Computed values

ErAgSi in P6̄2m, hexagonal by r2SCAN => states at the Fermi level per eV per atom of its element (Er 5d) 0.23, states at the Fermi level per eV per atom of its element (Ag 4d) 0.023, states at the Fermi level per eV per atom of its element (Si 3p) 0.10
SmNiZn in P6̄2m, hexagonal by r2SCAN => interband ε2 (0.5 eV) 99, interband ε2 (0.75 eV) 59, interband ε2 (1 eV) 40, interband ε2 (1.25 eV) 30, interband ε2 (1.5 eV) 21, interband ε2 (2 eV) 18
TiMn₂As₄ in C2/m, monoclinic by r2SCAN => field gradient Vzz (Ti) -3.13 ×10²¹ V/m², field gradient's asymmetry (Ti) 0.42, quadrupole coupling size (Ti) 18.7 MHz, highest NQR line (Ti) 3.94 MHz, field gradient Vzz (Mn) -2.64 ×10²¹ V/m², field gradient's asymmetry (Mn) 0.15
Ti₅VC₃ in C2/m, monoclinic by r2SCAN => absorption of a small sphere in water (400 to 700 nm) 14 μm²/μm³, absorption of a small sphere in water (700 to 1350 nm) 6.3 μm²/μm³